Calculated properties

SrB2C2 in I4/mcm was studied in AM05 (remark: doubtful: the gap is so narrow that the bands may be inverted), where its harmonic mean of the directional hole effective masses equals 0.497 m_0.
Co substituting for Cu in ScPd2Cu in P4/mmm (1 in 8) was studied in GGA-PBEsol (remark: doubtful), where its mean density of states in a window of roughly ±0.4 eV centred on E$_{F}$ equals 0.188 states/eV per atom.
Sb on the Ge site (Sb$_{Ge}$) (next to 5 Se and 1 Te) in Sn$_{3}$Ge$_{3}$Se$_{5}$Te in Cm (doped with 11.1% antimony) was studied in r²SCAN, where its calculated energy of the lowest unoccupied state relative to the highest occupied state equals 0.000 eV.
NaPSe$_{3}$ in P-1 was studied in GGA-PBEsol, where its Debye temperature from elastic constants equals 132.6 K.
Within HSE06+D3(BJ), a 2D sheet of In$_{3}$GaSe$_{3}$S in Pm (1 layer thick) is found to have a calculated band gap E$_{g}$ of 2.4 eV.
CaTl$_{3}$(111) surface in Pm-3m (5.5 Å slab) was studied in LDA (remark: doubtful), where its E$_{vac}$ − E$_{F}$ equals 3.9 eV.
Mo on the Cr site (Mo$_{Cr}$) in C11b Cr$_{2}$Al (doped with 10% molybdenum) was studied in HSE, where its mean density of states in a window of roughly ±0.4 eV centred on E$_{F}$ equals 0.467 states/eV per atom.
ZrAg$_{4}$ in Immm was studied in r2SCAN+SOC (remark: doubtful: it includes the strain energy of another functional's geometry), where its formation energy equals 0.0 eV per atom.
Within r²SCAN, a thin film exposing the (110) face of ordered InP$_{0.5}$Sb$_{0.5}$ (t ≈ 9 Å, outermost P atoms replaced with As) is found to have a calculated minimum vertical band gap of 1.253 eV.
Within rVV10, a 2D sheet of SnGeTe$_{3}$ in P-31m (3-layer) is found to have a cleavage energy E$_{cl}$ of 0.5 J/m².
Within r²SCAN, Rh on the Ti site (Rh$_{Ti}$) in C54-titanium disilicide (1 out of 12) is found to have a substitution energy E$_{sub}$ of 0.7 eV.
The (110) surface of KF in Pm-3m (6.7 Å film) was studied in LDA, where its E$_{vac}$ − E$_{VBM}$ equals 5.8 eV. In the lab, KF (Fm-3m) shows an ionisation energy of 10.44 eV (photoelectric threshold).